Computed values

ZrSnPt2S2Se6 in Pm (1 + 1 superlattice) was studied in r²SCAN+rVV10, where its electron band mass equals 0.52 m0.